crystal  system  theory  remark  electric quadrupole coupling constant C_Q of the O-17 nucleus [MHz]
low-density non-crystalline InGaZnO4 (mass density 5.53 g/cm³)  O atom (bonded to 1 In and 2 Ga; 2.76 Å from the defect) (the higher in coupling of 2 such) at an O vacancy holding one H (charge +1; as H on metal; the missing O was bonded to 2 In, 1 Ga and 1 Zn; nearest metals Ga at 1.7 Å, Zn at 2.0 Å, In at 2.6 Å, In at 2.9 Å and Ga at 3.2 Å)  LAK on r2SCAN geometries  such values missed their lab check; a learned potential made the glass  5.73